Computed values

DFT (LDA) gives YSeI [#59] (-3% equibiaxial strain in (001), other strain components zero) a calculated minimum direct energy gap of 1.564 eV.